First-principles data

orthorhombic Fe₄Ge₂Sc₃Si₂ in Immm, orthorhombic | r2SCAN | Bader partial charge averaged over Sc sites 1.55 e | Bader partial charge averaged over Fe sites -0.12 e | Bader partial charge averaged over Ge sites -1.29 e | Bader partial charge averaged over Si sites -0.79 e
CaNi3PtB in P6/mmm | r2SCAN | average Bader volume of Ca 12.2 Å³ | average Bader volume of Ni 12.8 Å³ | average Bader volume of Pt 20.3 Å³ | average Bader volume of B 7.8 Å³
trigonal BaO₆Pt₂ in P3̄1m, trigonal | r2SCAN | DOS at E_F 0.077 per eV per atom
YGa2Ge2 in P-3m1 | r2SCAN | bulk modulus K 73 GPa